{"compound": "NiMgN", "space_group": "P4/mmm", "method": "DFT-LDA", "remark": "doubtful: it includes the strain energy of another functional's geometry", "ΔEf [eV/atom]": -0.6}
{"compound": "BaSn2Ge2", "space_group": "I4/mmm", "method": "PET-OMat-S (machine-learned potential)", "ΔEf [eV/atom]": -0.3}
{"compound": "Sn2Si3C2Ge3", "space_group": "I-4m2", "method": "DFT-LDA", "ΔEf [eV/atom]": 0.4}
{"compound": "Bi2O3", "space_group": "Pbcn", "method": "HSE06 hybrid DFT", "ΔEf [eV/atom]": -1.1, "experiment": "Bi2O3 (P21/c): formation enthalpy -573.9 kJ/mol"}
{"compound": "V2Ti3ZrC6", "space_group": "C2/m", "method": "r2SCAN+D3(BJ)-ATM+SOC", "remark": "doubtful: it includes the strain energy of another functional's geometry", "ΔEf [eV/atom]": -0.8}
{"compound": "In2PtCu3Ce4", "space_group": "Amm2", "method": "DFT (PBEsol)", "ΔEf [eV/atom]": -0.4}
{"compound": "NiFe2Te2", "space_group": "Ibam", "method": "DFT-LDA", "remark": "doubtful: it includes the strain energy of another functional's geometry", "ΔEf [eV/atom]": 0.1}
{"compound": "GaInYLa", "space_group": "P4mm", "method": "DFT (PBEsol)", "ΔEf [eV/atom]": -0.6}
{"compound": "W3Li4Na2O12", "space_group": "P-1", "method": "r2SCAN meta-GGA", "ΔEf [eV/atom]": -2.4}
{"compound": "Ta2CrRu3", "space_group": "R-3m", "method": "DFT (PBEsol)", "ΔEf [eV/atom]": -0.1}
{"compound": "Sn7Au2Ni4", "space_group": "C2/m", "method": "r2SCAN+rVV10", "ΔEf [eV/atom]": -0.2}
{"compound": "AlAgS2", "space_group": "Pna2_1", "method": "r2SCAN+D4", "ΔEf [eV/atom]": -1.0}
{"compound": "LiNa3C4N4", "space_group": "Pm", "method": "PET-OMat-S+D3(BJ) (machine-learned potential)", "remark": "doubtful: it relaxed to a cell whose proportions differ from the given one's by over 8%", "ΔEf [eV/atom]": -0.2}
{"compound": "Ni2Fe3", "space_group": "Pmna", "method": "HSE06 hybrid DFT", "remark": "doubtful: it includes the strain energy of another functional's geometry", "ΔEf [eV/atom]": -0.1}
{"compound": "Pb3GeSe6", "space_group": "Pm", "method": "PET-OMat-S (machine-learned potential)", "remark": "doubtful: it includes the strain energy of another functional's geometry", "ΔEf [eV/atom]": -0.3}
{"compound": "Bi3Zr4Y4Sb", "space_group": "Amm2", "method": "r2SCAN meta-GGA", "ΔEf [eV/atom]": -0.8}